When SrCaFe2O5 (Pna21) is calculated with r2SCAN+U, the energy above hull is 0.0 meV/atom and the density is 4.53 g/cm³.
We ran DFT (r2SCAN) on Y2RhIr3P4 (#115) and found that its reflectance (450 nm) is 40 %, its reflectance (550 nm) is 43 %, its reflectance (633 nm) is 44 % and its reflectance (650 nm) is 45 %.